Calculated properties

GeSi5N8 [Pm] by DFT (PBEsol) => calculated widest band gap in the vicinity of the Fermi level 4.101 eV, calculated HOMO-LUMO gap 4.101 eV
Ge3Si [P-1], neutral Ge interstitial, 32-atom cell by DFT-LDA => maximum change in position of a host atom 0.187 angstrom
InGa5Se6 [Cm] by r²SCAN+D3(BJ) => electron effective mass 0.14 mₑ
aluminum oxide (Al$_2$O$_3$) [R$\bar{3}$], (11$\bar{2}$0) face, 4.8 Å thin film by HSE06@PBE => IP 8.27 eV